GGA-PBE predicts that nitrogen replacing oxygen in rutile germanium oxide (1/16 substitution) (remark: doubtful: it includes the strain energy of another functional's geometry) has a ΔE_sub of 4.22 eV.
r2SCAN+rVV10 predicts that P substituting for C (site 2 of 3) in SiGe5C6 (P31m) (1 in 18) (remark: doubtful: it includes the strain energy of another functional's geometry) has a ΔE_sub of 2.52 eV.
GGA-PBE gives cobalt replacing nickel in NiCu₂Al₃ (P2/m) (1/4 substitution) a ΔE_sub of 0.05 eV.
vdW-DF-C09 predicts that gallium replacing tin in SnPtSe₄ (P3̄m1) (1/4 substitution) (remark: doubtful: it includes the strain energy of another functional's geometry) has a ΔE_sub of -0.18 eV.
PET-OMAD-S+D3(BJ) (machine-learned potential) gives As substituting for Se (site 2 of 5) in Zn6SSe5 (P1) (1 in 10) a ΔE_sub of 1.91 eV.
GGA-PBEsol gives iodine replacing tellurium in a sheet of WTe₂ (tungsten telluride) (1/24 substitution) (remark: doubtful) a ΔE_sub of 1.04 eV.
GGA-PBEsol predicts that La substituting for Y in YB6 (Pm-3m) (1 in 8) has a ΔE_sub of -1.13 eV.
GGA-PBE gives oxygen replacing nitrogen (site 1 of 2) in beta-silicon nitride (P6₃/m) (1/16 substitution) (remark: doubtful: it includes the strain energy of another functional's geometry) a ΔE_sub of 1.03 eV.